Simulation summary

Formula & Symmetry & System & Theory & Remark & Result \\
\hline
Ga$_{3}$InS$_{4}$Te$_{2}$ & Cm & - & r2SCAN meta-GGA & - & ε$_{s}$ 8 \\
chalcopyrite silver gallium ditelluride & - & under biaxial strain of +3% in the (110) plane, other dimensions fixed & PET-OMat-S (machine-learned potential) & without LO-TO splitting & highest Γ-point phonon frequency 177 cm⁻¹ \\
MgMnP & P4/nmm & - & r2SCAN meta-GGA & - & cell volume per atom 15 Å3/atom \\
MoTi & Cmme & - & GGA-PBEsol & without LO-TO splitting & highest Γ-point phonon frequency 232 cm⁻¹ \\